formula  case  theory  remark  segregation energy from the same sort of site in bulk CuAl2 (negative if bound) (most stable site) [eV]
interstitial B at the (211) twin boundary in θ-CuAl2  GB solute coverage = 1.36 atoms nm⁻²  DFT (r2SCAN)  not checked against measurements; may include another fault beside the boundary  -0.62